Formula & Symmetry & System & observed & Theory & Remark & Result \\
\hline
PdSe & P42/mmc & at 6 GPa & - & DFT-PBEsol & - & (V − V_0)/V_0 -6.380 % \\
Tl3PS3 & R3m & - & - & DFT-r2SCAN & without LO-TO splitting & highest phonon wavenumber at q = 0 (without LO–TO splitting) 437 cm-1 \\
ZrSn3S7Se & P3m1 & +3.38% shear strain between [11-20] and [1-100] & - & r²SCAN50 & - & computed minimum direct energy gap 4.274 eV \\
tetragonal intermetallic IrRhPt10 & I4/mmm, #139 & - & - & mBEEF & - & density of states within about 0.4 eV of the Fermi energy 1.431 states/eV per atom \\
NaLiCdO2 & C2/m & +0.75% biaxial strain in the (001) plane & - & MACE-MPA-0 (machine-learned potential) & - & frequency of the lowest Γ-point optical mode (negative values denote imaginary frequencies) 55.60 cm-1 \\
rhombohedral cadmium mercury zinc sulfide (CdHg3ZnS5) & R3m, #160 & under 1.5 GPa & - & DFT (LDA) & - & cell volume per atom 23 Å3/atom \\
Ti2Se & P63/mmc & - & - & optB86b-vdW & - & formation energy per atom -0.7 eV/atom \\
omega-phase zirconium & - & - & band gap = 0 eV (ω, a metal, no gap) & HSEsol & - & computed energy gap 0.0 eV \\
trigonal strontium yttrium sulfide (Sr2YS3) & P-3m1, #164 & - & - & TPSS & - & density of states within about 0.2 eV of the Fermi energy 0.242 states/eV per atom \\
CdMn2ZrO6 & R3 & - & - & MACE-MPA-0 (machine-learned potential) & - & isotropic shear modulus μ (Hill approximation) 49.01 GPa; polycrystalline Young's modulus (Hill) 132.0 GPa; second-order elastic constant C11 245.7 GPa; second-order elastic constant C12 125.5 GPa; second-order elastic constant C13 91.33 GPa; second-order elastic constant C33 198.0 GPa \\
tetragonal strontium rhodium germanide (SrRhGe3) & I4mm, #107 & under 5 GPa & - & rev-vdW-DF2 & - & density of states within about 0.2 eV of the Fermi energy 0.335 states/eV per atom \\
V2CrFe & Fm-3m & - & - & SevenNet-0 (machine-learned potential) & without LO-TO splitting & highest phonon wavenumber at q = 0 (without LO–TO splitting) 184 cm-1 \\
GaInAsN & P3m1 & - & - & DFT-PBEsol & - & second-order elastic constant C44 26.71 GPa; ν (Hill average) 0.337; empirical-model Hv 4.527 GPa; longitudinal sound velocity v_l (polycrystalline) 4.500 km s⁻¹; polycrystalline shear wave velocity 2.232 km s⁻¹; Debye temperature from elastic constants 280.2 K \\
B2 CoAl & Pm-3m & +4.5% shear strain between [001] and [110] & - & AM05 & without LO-TO splitting & highest phonon wavenumber at q = 0 (without LO–TO splitting) 380 cm-1 \\
cubic NaRa2O6Br & Fm-3m, #225 & - & - & r²SCAN+D3(BJ) & - & computed energy gap 1.4 eV \\
La2ScAg3 & P4/mmm & - & - & DFT-PBEsol & - & ρ_0λ along c 17.64 10⁻¹⁶ Ω m² \\
NbW & Cmmm & at 5 GPa & - & DFT (LDA) & - & density of states within about 0.2 eV of the Fermi energy 0.595 states/eV per atom; average electron speed at the Fermi level 7.855 10⁵ m/s \\
cubic intermetallic Mn3Co & Pm-3m, #221 & - & - & PET-OMat-S (machine-learned potential) & - & formation energy per atom -0.1 eV/atom \\
orthorhombic ordered Nb0.5Ta1.5Si & Fmm2, #42 & - & - & PET-OMat-S (machine-learned potential) & - & frequency of the lowest Γ-point optical mode (negative values denote imaginary frequencies) 94.03 cm-1 \\
tetragonal Sr2AlNbO6 (strontium aluminum niobate) & I4/m, #87 & - & - & DFT-r2SCAN & doubtful & frequency of the lowest Γ-point optical mode (negative values denote imaginary frequencies) 43.58 cm-1; one-third of the trace of the high-frequency dielectric tensor 4.237; polarization-averaged long-wavelength refractive index 2.058 \\
monoclinic intermetallic Au10InSn & C2/m, #12 & - & - & PET-OMat-S (machine-learned potential) & - & B_0 110 GPa \\
rhombohedral cesium potassium platinum hydride (CsKPtH2) & R3m, #160 & - & - & DFT-PBEsol & - & cell volume per atom 27 Å3/atom \\
monoclinic CsRb3K2Tl2Te4 & Pm, #6 & - & - & DFT-HSE06 & without LO-TO splitting & highest phonon wavenumber at q = 0 (without LO–TO splitting) 122 cm-1 \\
monoclinic Zr4P2Se3S & Pm, #6 & uniaxially strained by -1.5% along [100] & - & HSE06+D3(BJ) & - & cell volume per atom 20 Å3/atom \\